Computed values

r2SCAN on HSE06 geometries gives a Mg(B) center in h-BN (at the measured lattice, charge +1, spin 1, about C3v symmetry, nucleus: B with 3 N at 1.44 to 1.45 Å, 3.82 Å from the atom with the most spin, mean of 3 alike) (remark: in a test radical the isotropic part was over 25% off the all-electron value) an isotropic ¹¹B hyperfine coupling constant of -1.11 MHz and a ¹¹B anisotropic hyperfine constant b (A∥ = a + 2b) of 0.24 MHz.